[r²SCAN on r²SCAN+rVV10 geometries] OH-terminated amorphous HfO2 (6.7 OH nm⁻²), surface Hf atom (bonded to 6 O, and to Cl of the adsorbate; 3.3 Å below the adsorbate-free surface's top heavy atom) beside intact adsorbed AlCl3, surface coverage 0.84 nm⁻² (remark: one small patch, and a learned potential made the glass; a bond of the surface opens): ground-state Bader charge of Hf = 2.60 e, final-state partial charge on Hf from Bader analysis, including the charge of the core hole = 2.73 e